Calculated properties

rev-vdW-DF2 run on HCOO adsorbed on Rh(111) precovered with 3.0 CH2CHCH2 per nm², 1.01 nm² cell finished: shortest bond from adsorbate O to surface Rh = 2.12 Å, longest O-C bond length within the adsorbate = 1.27 Å, C-H bond length within the adsorbate = 1.11 Å